At the r2SCAN meta-GGA level, cleavage along a (111) plane decorated with H interstitials in cubic silicon (#227) (Γ_H = 7.8 nm⁻² (1 per primitive 2D cell), cell charge q = 0, cleaved between atomic planes spaced by 2.36 Å) (remark: the guests' form in the crystal is probably only metastable; on a k-mesh that may miss the band edges) shows a calculated band gap of the widely separated, unrelaxed cleaved halves of 0.51 eV.